Compound  Symmetry  Functional  Calculated direct gap E$_g$^dir [eV]
BaMnAsF  P4/nmm  DFT-HSE06  1.84
TlF  Fm-3m  DFT-HSE06  2.86